Computed values

Pb2GaNbO6 (P4/mmm)
functional: DD-PBE0
computed band gap: 2.22 eV

hexagonal Al3 Au1 Hf3 Si2 (P-62m)
functional: TPSS
energy of formation: -0.54 eV per atom

monoclinic La5 Nb2 O12 (C2/m)
functional: MACE-MPA-0 (machine-learned potential)
volume: 15.7 Å³ per atom

trigonal As2 Cu3 Y1 (P-3m1), lattice fixed to that of YCu3P2
functional: PET-OMAD-S (machine-learned potential)
remark: without LO-TO splitting
top optical phonon: 267 cm⁻¹